Simulation summary

Within DFT-PBEsol, VNb<sub>3</sub>C<sub>2</sub> [P3m1] is found to have a cell volume per atom of 13.2 Å3/atom. Within DFT (r2SCAN), SiAl<sub>7</sub> [P4/mmm] is found to have a cell volume per atom of 15.6 Å3/atom. Cd<sub>8</sub>S<sub>7</sub>Se [P3m1] was studied in MACE-MPA-0 (machine-learned potential), where its cell volume per atom equals 26.8 Å3/atom. Pd<sub>3</sub>Pt<sub>3</sub>Fe<sub>2</sub> [P4mm] ((001) biaxial strain, ε = +1.6%) was studied in PET-OMat-S (machine-learned potential), where its cell volume per atom equals 15.0 Å3/atom.